Simulation summary

amorphous Al2O3 film surface with an areal OH density of 7.2/nm², dichlorobis(cyclopentadienyl)hafnium adsorbed, 1.11 nm² supercell by r2SCAN+rVV10 (remark: one patch of a glass that a learned potential made; the slab has a lower form) -> shortest distance from the molecule's Hf to the surface's O 2.14 Å, shortest distance from the molecule's Cl to the surface's H 2.14 Å, elongation of the molecule's most stretched Hf-Cl bond on adsorption 12 %, net Bader charge of the adsorbed molecule -0.03 e
amorphous Ta2O5 film surface with an areal OH density of 4.7/nm², HfCl4 adsorbed on a full inhibitor layer of acetylacetone (enol) (bound by Hacac + OH* → C5H7O2* + H2O; 3.1 per nm²), 1.27 nm² supercell by r2SCAN+rVV10 (remark: one patch of a glass that a learned potential made; the slab has a lower form) -> shortest distance from the molecule's Hf to the surface's O 2.22 Å, shortest distance from the molecule's Hf to an inhibitor's O 2.11 Å, height of the precursor's Hf above the undisturbed layer's top heavy atom -1.5 Å, net Bader charge of the adsorbed molecule -0.15 e